Simulation summary

| formula | space group | functional | computed E<sub>g</sub>^dir [eV] |
|---|---|---|---|
| Rb5GdCr4O16 | P2/m | HSE06 | 3.94 |